Calculated properties

titanium disilicide (TiSi₂) (space group Fddd), one I atom captured by the Si monovacancy, I next to 5 Ti and 9 Si, including the vacancy's formation, I taken from HI with release of H2, removed Si referred to the pure element | r²SCAN (remark: not checked against measurements) | heat of solution without zero-point correction: 2.71 eV | solution energy E_sol including zero-point energy: 2.73 eV
GeO₂ on (110)-oriented Ge, Ge atom (bonded to 3 Ge at 2.48 to 2.50 Å; 0.0 Å from the defect's centre; 0.5 Å into the Ge from the interface) at a Ge dangling bond (backed by three Ge) (charge -1; 0.5 Å into the Ge from the interface) in a stack | HSE (remark: one small model of the interface) | IAO atomic charge of germanium in the electronic ground state: -0.09 e
CHOH(ads) on Ir(211) precovered with cyclopentadienyl (Cp) groups at 1.6 per nm², 1.82 nm² cell | optB88-vdW//rev-vdW-DF2 (remark: the same calculation in rev-vdW-DF2 missed its lab check on clean surfaces; the clean surface's cell may differ in width) | weakening of adsorption relative to the clean surface (positive if weaker): -0.02 eV
O vacancy plus F close to the interface between SiO₂ and a polar face of GaN, 1.2 Å into the amorphous SiO2 from interface 1, the Ga face, (0001), of GaN against SiO2 | HSE (remark: one site in one model; not checked against measurements) | F binding energy, EF at the top of the GaN valence band, reference interstitial F 4.2 Å into amorphous SiO₂, positive when bound: 2.94 eV | binding energy of F referenced to interstitial F (4.2 Å into the amorphous SiO₂), Fermi energy at mid-gap of GaN, positive = bound: 2.94 eV
molybdenum monocarbide (MoC) (space group P6̄m2), vacancy-mediated migration of Cd, on C's site, paired with a vacancy of C | RPBE on r2SCAN geometries (remark: not checked against measurements; an upper bound; activation energies built on it missed their lab check) | in-plane migration barrier, (001) plane: 2.36 eV | upper bound on the 3D migration barrier: 4.01 eV | highest transition-state energy among the impurity hops, referenced to the ground-state impurity–vacancy complex: 1.49 eV
bixbyite diindium trioxide, nearest-neighbor C_O–F_O pair, charge -1, C1 symmetry, local vibrational mode: the 2nd highest of 3 | r²SCAN (remark: its lab check passed, but had no case like this; may lie within the host's longitudinal optical band) | harmonic isotopic shift Δν relative to ¹²C on ¹³C labeling of the defect's C atom: -12.1 1/cm | ¹⁶O → ¹⁸O isotope shift of the harmonic frequency for a nearby O atom: -6.0 1/cm
amorphous Ga-Zn oxide (Ga:Zn = 1:1), Ga atom (bonded to 4 O; 3.04 Å from the defect) at interstitial H (charge +1; as a hydroxyl; nearest metals Ga at 2.4 Å, Ga at 2.5 Å, Zn at 2.8 Å, Zn at 2.8 Å and Ga at 3.0 Å) | r²SCAN (remark: not checked against measurements; a learned potential made the glass; without the cell's charged background, about 0.2 eV higher per unit of positive charge; with the core hole its sign may differ) | initial-state Ga 1s core-level binding energy shift relative to the Ga average in the defect-free film: -0.04 eV | initial-state Ga 1s core-level shift (CLS) from the same atom's binding energy in the pristine structure: 0.27 eV
HfZrO4 (space group Cmmm), Re on Hf's site | DD-RSH-CAM | minimum Re–O interatomic distance in charge state -3: 2.06 Å | magnitude of the Re displacement from its lattice site for defect charge -3: 0.27 Å
wurtzite gallium mononitride (space group P6₃mc), nearest-neighbor Al_Ga–V_Ga pair, net spin 3 μB at charge 0 and 2 μB at charge -1 | HSE (remark: the spin is unsure) | generalized coordinate change ΔQ, charge states 0/-1: 1.63 amu^½ Å | largest atomic displacement between the 0 and -1 charge states: 0.11 Å
uncovered amorphous InGaZnO₄ surface, one impact of a neutral 5 eV F atom, incident along the normal, aimed at a point 0.1 Å from the highest In atom, on a line that passes 1.69 Å from O at the top and 0.10 Å from In 1.2 Å below the top, slab at 0 K, at the moment of the greatest force on the projectile | r²SCAN (remark: not checked against measurements; one trajectory, not a mean; a learned potential made the glass) | E_pot − E_pot(slab at rest, projectile at ∞): 3.51 eV
perovskite SrZrO3 with 2 Sn for Zr in 8 formula units, one quasi-random cell, stress-free, space group P21/m | HSE06 on r2SCAN+rVV10 geometries (remark: not checked against measurements) | computed band gap: 5.4 eV
the gas-phase dissociative ionization e⁻ + NbF4(NHtBu) → NbF4⁺ + NHtBu + 2 e⁻ | r2SCAN-D4//ωB97X-D3(BJ) (remark: not checked against measurements) | 0 K thermochemical limit for the reaction: 11.32 eV
reaction Hf(MeCp)2* → Hf(MeCp)* + (MeCp)* on Si-terminated HfSi(210) (axes b < c < a) | r2SCAN+rVV10//rev-vdW-DF2 (remark: this method puts whole depositions too far uphill) | reaction energy at infinite separation of the adsorbed species: -0.01 eV
solid C8H18Cl2N2Sb2 (SMILES CC(C)(C)[N]1[Sb]2([Cl])=[Sb]1([Cl])[N]2C(C)(C)C), molecular crystal, space group P21/c, 12 formula units per primitive cell | PBE0-D4//rev-vdW-DF2 (remark: the same calculation in rev-vdW-DF2 missed its lab check on differences between like compounds; the crystal's bond lengths may be wrong, to judge by measurements; the molecule's bonding changes as it leaves the crystal; the crystal's structure is less sure, from a coarse mesh) | static sublimation energy without vibrational contributions: 99.9 kJ/mol | sublimation enthalpy at 298 K, estimated as the static lattice energy magnitude minus 2RT: 94.9 kJ/mol | ΔE_disp (D4 part of the static sublimation energy): 119.6 kJ/mol
one tin atom adsorbed on the bare (0001) face of β-phase Si₃N₄ | rev-vdW-DF2 (remark: the same calculation in r2SCAN+rVV10 missed its lab check on barriers; the surface is metastable, as it has a lower form) | hopping barrier along the easiest diffusion direction: 0.812 eV
diamond (carbon), nearest-neighbor As_C–Mg_C pair, charge 0, spin 1/2, about C3v symmetry, nucleus: C with 4 C at 1.54 to 1.57 Å, 3.4 Å from the atom with the most spin, mean of 3 alike | r2SCAN on HSE06 geometries (remark: in a test radical the isotropic part was over 25% off the all-electron value) | ¹³C Fermi contact term a: 11.4 MHz | ¹³C anisotropic hyperfine parameter b (A∥ = a + 2b): 0.69 MHz
3C-carborundum (space group F4̄3m), V_Si-mediated Te_Si diffusion, path: the lowest for long-range travel, charge 0 | r²SCAN (remark: depends on the cell's size; not checked against measurements) | migration energy Em at ΔV/V0 = -1.5% (hydrostatic): 5.418 eV | migration energy Em at ΔV/V0 = +1.5% (hydrostatic): 4.921 eV | Em at -2% biaxial (001) in-plane strain, most favourable orientation: 5.312 eV | Em at +2% biaxial (001) in-plane strain, most favourable orientation: 4.497 eV | activation energy for migration in the most favorable orientation, uniaxially stressed along [110] to -1% strain: 5.234 eV | activation energy for migration in the most favorable orientation, uniaxially stressed along [110] to +1% strain: 5.109 eV
amorphous In-Ga mixed oxide with a molar In-to-Ga ratio of 3:1, O atom (bonded to 3 In and 1 Ga at 1.95 to 2.45 Å), defect-free, quenched sample 7 | r²SCAN (remark: such values missed their lab check; a learned potential made the glass) | C_Q (e²qQ/h) of ¹⁷O: -1.92 MHz | asymmetry ηQ of the quadrupole coupling tensor: 0.83
wurtzite AlN (space group P63mc), Ge on Al's site next to Y on Al's site, charge 0, spin 1/2, about C1 symmetry, nucleus: Ge with 4 N at 1.91 to 1.96 Å, part of the defect and with the most spin | PBEsol on HSE06 geometries (remark: this charge is never the stable one; the sign means little, as η is near 1) | ⁷³Ge quadrupolar coupling constant: 16.2 MHz
amorphous Y₂O₃ network, one Ar atom | transition-state theory on r2SCAN on r2SCAN+rVV10 geometries (remark: not checked against measurements; a learned potential made the glass; uncertain by an order of magnitude or more; a real film may be far more permeable; in some cells a lower path may be missing, or the gas only turns or shifts at the saddle, or the barrier is only a lower bound for its path, or one of the path's saddles is unconfirmed, so the barrier may be too low, or what the saddle joins is unconfirmed, or the top is approximate, as no saddle converged) | dilute-gas permeability at 25 °C (log10 of the value in mol/(m s Pa), median of 5 cells): -84.9 | dilute-gas permeability at 200 °C (log10 of the value in mol/(m s Pa), median of 5 cells): -58.8 | dilute-gas permeability at 400 °C (log10 of the value in mol/(m s Pa), median of 5 cells): -45.6
Mg on Hf's site near the interface of amorphous HfO2 on amorphous SiO2, 0.2 Å into the amorphous SiO2 from interface 2, at a site bonded to 7 O, Fermi level at the VBM of amorphous HfO2, against hcp Mg and hcp Hf | r²SCAN (remark: one site in one model; not checked against measurements) | ΔHf (q = -1): 6.96 eV
elementary step Si₃H₈* → SiH₃SiH₂* + SiH₃* on the Si-terminated tetragonal MoSi₂(112) slab bearing 8.1 Cl per nm², 1.24 nm² cell | RPBE//rev-vdW-DF2 (remark: the surface itself rearranges; the layer has a lower arrangement that the search missed; the layer rearranges into a higher form than its reference, and a lower one may exist; may include a further rebuilding of the surface; DFT didn't follow the whole path; the reactant is unbound in this method, so this means little) | Ea from the adsorbed reactant: 3.78 eV
diffusion of chlorine in bulk copper | rev-vdW-DF2 (remark: the same calculation in r2SCAN missed its lab check) | Cl–V pair migration energy (Cu sites): 1.03 eV
cluster of 3 aluminum atoms on the otherwise adsorbate-free (110) face of rutile TiO₂, lowest form found, unreacted with the surface | GGA-PBEsol (remark: the same calculation in r2SCAN+rVV10 missed its lab check; an atom lies within the surface; the lowest form lies wholly beneath the top layer; the intact adatom is only metastable; the program warned about an electronic state; depends on the slab's thickness) | binding energy per atom relative to isolated adatoms (positive = bound): -0.44 eV | E_detach (one atom to an isolated adatom): -1.00 eV